Simulation summary

Ge2SSe3 (space group Cm, #8), -3.6% biaxial strain in the (001) plane, other dimensions held by rVV10 -> ΔE vs. the undeformed cell 15.91 meV atom⁻¹, average in-plane stress (tensile positive) -2.698 GPa
TaBiO5 (space group P4/n) by MACE-MPA-0 (machine-learned potential) -> enthalpy of formation -1.79 eV per atom